Relaxed structures from a DFT study of Ca on Al's site next to Zn on Al's site in AlN (P63mc)

They can include metastable forms, forms that only their symmetry keeps from distorting, and reference structures, such as a clean host or a free molecule. Many lattices were held, and may come from another functional. Learned potentials proposed many of the starting structures, and made any amorphous part.

A supercell with the defect (78 Al, 1 Ca, 80 N and 1 Zn atoms, charge -1, net moment 1 μB), relaxed in HSE06:
160
Lattice="-12.4285 0 0 6.2142 -5.3817 9.9579 -1.5536 13.4542 0" pbc="T T T"
Al -7.746 4.499 0.006
Al -1.569 4.509 -0.001
Al -9.303 7.149 0.008
Al -3.132 7.142 0.001
Al -6.211 7.176 0.001
Al -1.598 9.727 0.038
Al -4.671 9.863 0
Al -6.229 12.565 0.008
Al -3.236 12.591 0.043
N -7.767 -0.9 1.902
N -4.662 -0.893 1.905
N -1.567 -0.888 1.924
N -9.321 1.797 1.9
N -6.215 1.788 1.893
N -3.108 1.797 1.898
N -0.003 1.805 1.904
N -10.876 4.483 1.893
N -7.76 4.489 1.907
N -4.661 4.482 1.897
N -1.558 4.489 1.899
N -9.313 7.165 1.907
N -6.211 7.176 1.902
N -3.114 7.167 1.901
N 0.001 7.174 1.896
N -1.555 9.847 1.92
N -10.871 9.858 1.899
N -7.764 9.866 1.898
N -4.66 9.869 1.903
N -10.89 -0.906 2.108
Al -10.877 0.898 2.515
Al -7.774 0.894 2.485
Al -4.662 0.9 2.491
Al -1.549 0.91 2.499
Al -9.322 3.588 2.484
Al -6.213 3.58 2.484
Al -3.106 3.59 2.488
Al 0 3.594 2.491
Al -10.873 6.274 2.485
Al -7.758 6.279 2.511
Al -4.667 6.274 2.498
Al -1.552 6.28 2.487
Al -9.318 8.967 2.484
Al -6.215 8.968 2.495
Al -3.115 8.96 2.498
Al 0.012 8.967 2.5
Al -10.878 11.657 2.516
Al -7.772 11.662 2.49
Al -4.671 11.661 2.504
Al -1.564 11.652 2.54
N -9.301 -1.806 4.419
N -6.211 -1.786 4.386
N -3.111 -1.787 4.391
N -0.029 -1.812 4.431
N -7.769 0.899 4.39
N -4.658 0.898 4.39
N -1.551 0.901 4.396
N 1.549 0.923 4.418
N -9.329 3.589 4.375
N -6.207 3.577 4.37
N -3.101 3.585 4.383
N -0.004 3.595 4.392
N -7.757 6.282 4.41
N -4.659 6.274 4.393
N -1.549 6.277 4.379
N 1.548 6.274 4.375
N -9.32 8.974 4.371
N -6.212 8.974 4.392
N -3.107 8.965 4.385
N 0.003 8.969 4.398
Al 1.552 -0.898 4.939
Al -7.764 -0.895 4.986
Al -4.662 -0.896 4.984
Al -1.561 -0.893 4.994
Al -9.322 1.8 4.985
Al -6.214 1.792 4.982
Al -3.106 1.794 4.981
Al -0.001 1.804 4.989
Al -7.765 4.466 4.976
Al -4.662 4.473 4.968
Al -1.555 4.488 4.98
Al 1.556 4.487 4.977
Al -9.332 7.183 4.976
Al -6.201 7.184 5.029
Al -3.1 7.173 4.97
Al 0.002 7.172 4.98
Al -7.775 9.871 4.967
Al -4.653 9.873 4.974
Al -1.556 9.855 4.997
Al 1.562 9.862 4.994
N -7.769 4.34 6.831
N -3.067 7.184 6.849
N 2.991 7.245 6.831
N -6.234 -3.567 6.852
N -3.07 -3.551 6.853
N 0.004 -3.593 6.891
N 3.098 -3.572 6.892
N -7.769 -0.887 6.882
N -4.656 -0.901 6.883
N -1.548 -0.884 6.886
N 1.546 -0.899 6.862
N -6.201 1.771 6.882
N -3.102 1.785 6.877
N -0.004 1.801 6.886
N 3.095 1.772 6.881
N -4.654 4.454 6.852
N -1.555 4.483 6.881
N 1.552 4.484 6.879
N -6.103 7.242 6.921
N -0.014 7.174 6.874
Zn -7.793 6.26 7.369
Al -4.593 6.253 7.444
Al -6.198 9.048 7.444
Al -6.219 -1.785 7.47
Al -3.094 -1.781 7.478
Al 0.002 -1.795 7.458
Al 3.1 -1.781 7.455
Al -7.769 0.903 7.466
Al -4.652 0.891 7.47
Al -1.549 0.901 7.474
Al 1.545 0.886 7.456
Al -6.212 3.576 7.457
Al -3.104 3.578 7.472
Al 0.001 3.591 7.471
Al 3.104 3.568 7.458
Al -1.548 6.279 7.473
Al 1.544 6.288 7.456
Al -3.108 8.965 7.464
Al 0.004 8.965 7.468
Al 3.103 8.976 7.461
N -4.663 -4.195 9.28
N -4.425 6.133 9.28
N -1.558 -4.489 9.369
N 1.558 -4.481 9.372
N 4.666 -4.476 9.379
N 0.003 -1.8 9.366
N 3.103 -1.782 9.365
N -6.244 -1.732 9.367
N -3.075 -1.739 9.374
N -4.653 0.899 9.371
N -1.535 0.896 9.371
N 1.539 0.879 9.363
N 4.653 0.914 9.371
N -3.072 3.531 9.37
N 3.062 3.533 9.366
N -6.209 3.587 9.374
N 0.002 3.583 9.37
N 4.281 6.057 9.36
N -1.513 6.273 9.37
N 1.503 6.272 9.364
Ca -6.29 7.138 9.801
Al -3.101 -3.536 9.949
Al -0.005 -3.593 9.95
Al 3.105 -3.571 9.954
Al -6.216 -3.518 9.953
Al -4.659 -0.895 9.951
Al 1.547 -0.905 9.955
Al -6.206 1.787 9.955
Al -4.609 4.447 9.951
Al -1.55 4.48 9.953
Al -3.073 7.153 9.951
